Simulation summary

With PET-MAD-S 1.6 (machine-learned potential), we obtain for ordered MgAl0.25In0.75 (R-3m) an isotropic shear modulus μ (Hill approximation) of 22.24 GPa, a VRH-averaged elastic modulus E of 58.07 GPa, an elastic stiffness constant C11 of 71.73 GPa, an elastic stiffness constant C12 of 34.87 GPa, an elastic stiffness constant C13 of 36.90 GPa and an elastic stiffness constant C33 of 90.46 GPa.
With MACE-MPA-0 (machine-learned potential), we obtain for Na2LiGa3S3Se3 (P31m) an isotropic shear modulus μ (Hill approximation) of 15.88 GPa, a VRH-averaged elastic modulus E of 42.18 GPa, a largest normal-mode wavenumber at the simulation cell's Brillouin-zone center of 266.1 cm^-1, a mixing enthalpy with respect to P3m1 LiGaSSe and P3m1 NaGaSSe of 8.102 meV per atom, a Poisson's ratio (Hill) of 0.328 and an isotropic aggregate VP of 3.877 km/s.
Calculations on CdFeO2 (R-3m) with MACE-MPA-0 (machine-learned potential) (remark: doubtful: it relaxed to a cell whose proportions differ from the given one's by over 8%) yield an isotropic shear modulus μ (Hill approximation) of 26.86 GPa, a VRH-averaged elastic modulus E of 75.90 GPa, an elastic stiffness constant C11 of 195.9 GPa, an elastic stiffness constant C12 of 140.3 GPa, an elastic stiffness constant C13 of 107.3 GPa and an elastic stiffness constant C33 of 204.6 GPa.
With PET-OMAD-S (machine-learned potential), we obtain for Ti2CuAl (Pmmm) an isotropic shear modulus μ (Hill approximation) of 39.55 GPa and a VRH-averaged elastic modulus E of 106.3 GPa.